DFT results

## bare Mo(110) versus amorphous SiO2 with 4.1 OH per nm², initial uptake of Mo(C6H6)2 after the inhibitor (dimethylamino)trimethylsilane (100 Pa; a layer with a one-molecule gap in each cell wherever it stays), precursor at 10 Pa
transition-state theory on optB88-vdW//r²SCAN+rVV10 (no better than guessing on published processes) results
remark: r2SCAN+rVV10 missed its lab check on sticking probabilities; first steps on ideal surfaces, not a film's selectivity; one patch of a glass that a learned potential made; the limits are for a further step that takes 1 s or no time; the slab has a lower form; this approach missed its lab check on selectivity; uptake on Mo(110) may be too high; uptake on SiO2 is rough
lower limit of log10 r_uptake(Mo(110)) − log10 r_uptake(SiO₂) at 250 °C: 15.6
upper limit of log10(R_Mo(110)/R_SiO₂) for uptake at 250 °C: 16.6